Simulation summary

At the r2SCAN with hybrid band edges level, a-Ta0.7Si0.3O1.43N0.61/InAlAs2 (remark: a learned potential made the glass; this method failed its lab check) shows an electron barrier of 0.884 eV and a hole barrier of 2.088 eV.
According to r2SCAN with HSE06 band edges, a Pb3Ta gate electrode on a-SiO2 (remark: a learned potential made the glass; doubtful) has a hole barrier of 5.235 eV.